Calculated properties

At the r²SCAN+D3(BJ) level, a neutral S vacancy defect (VS) (site 4 of 7) in TaW3S7Te (P1) (24-atom supercell, elemental reference states) shows an E_form of 3.49 eV.

According to MACE-MPA-0+D3(BJ) (machine-learned potential), a neutral Mg vacancy defect (VMg) in potassium magnesium copper sulfide KMgCuS2 (P2/c) (40-atom supercell, elemental reference states) has an E_form of 3.05 eV.

At the optB86b-vdW level, neutral B at an interstitial site (B_i) in tungsten palladium nickel germanide WPdNi2Ge2 (P4mm) (24 atoms per supercell) shows a DOS within ~0.4 eV of EF of 0.645 states/eV per atom.

According to HISS, GaAl3AsP2Bi (Cm) has a volume of 23.3 Å3/atom.